Calculated properties

Formula  Space group  Method  Result
F$_{4}$LiO$_{2}$Tc  P$\bar{4}$2$_{1}$m, #113  HSE06+D3  calculated least direct gap 4.45 eV; density 3.65 g/cm³; energy above competing phases 43 meV/atom
Si: the Si(001) surface with 1 P and 2 H added, and 2 Si removed, structure 6a915a  -  Ours   (PBEsol)  energy from the start -0.07 eV